## Zr2Cu2Zn [P4/mbm], neutral Zn vacancy defect (VZn), 30-atom cell
BEEF-vdW results
electronic DOS in a window of about ±0.4 eV centered on the Fermi energy: 1.016 states/eV per atom

## CrPt6Ga [P4/mmm], neutral Pt vacancy defect (VPt) (next to 4 Cr and 8 Pt), 32-atom cell
r2SCAN results
electronic DOS in a window of about ±0.4 eV centered on the Fermi energy: 0.840 states/eV per atom
near-E_F spin polarization: 39.04 %
net spin magnetic moment per cell: 10.31 μ_B
maximum site-projected spin moment: 3.070 μ_B

## Cu3Au-type VIr3, Pt substitutional on vanadium (Pt_V), 1 in 8
rev-vdW-DF2 results
electronic DOS in a window of about ±0.4 eV centered on the Fermi energy: 0.755 states/eV per atom

## MnCo2Pt5 [Fmm2]
MGGAC results
electronic DOS in a window of about ±0.4 eV centered on the Fermi energy: 0.626 states/eV per atom
near-E_F spin polarization: -31.82 %
maximum site-projected spin moment: 4.058 μ_B